(101)-oriented alpha-cristobalite SiO₂ with a silanol number of 4.9 OH/nm2 (all single silanols), reaction O-Sn(OMe)3* + H2O → O-Sn(OH)(OMe)2* + MeOH (co-reactant's ligand exchange; following O-H* + Sn(OMe)4 → O-Sn(OMe)3* + MeOH; the grafted Sn is bonded to one O and one OH of the surface), slab area 1.63 nm² per cell | transition-state theory on RPBE//r2SCAN+rVV10 (remark: r2SCAN+rVV10 missed its lab check on barriers) | base-10 logarithm of the forward reaction rate constant (s⁻¹) from the adsorbed complex at 100 °C: 8.3 | base-10 logarithm of the forward reaction rate constant (s⁻¹) from the adsorbed complex at 200 °C: 9.4 | base-10 logarithm of the forward reaction rate constant (s⁻¹) from the adsorbed complex at 300 °C: 10.0 | base-10 logarithm of the forward reaction rate constant (s⁻¹) from the adsorbed complex at 400 °C: 10.5